wurtzite GaN (space group P63mc), Sc on Ga's site next to interstitial F, charge 0, spin 1/2, about Cs symmetry, nucleus: N with 3 Ga at 1.89 to 1.95 Å and 1 F at 2.17 Å, with the most spin by DD-PBE0 on HSE06 geometries (remark: this charge is never the stable one) => ¹⁴N Fermi contact hyperfine constant 30.2 MHz, ¹⁴N anisotropic hyperfine constant b (A∥ = a + 2b) 38.4 MHz, C$_Q$(¹⁴N) 3.89 MHz, ∫(ρ↑ − ρ↓) dV over the atom's Voronoi cell 0.791 electrons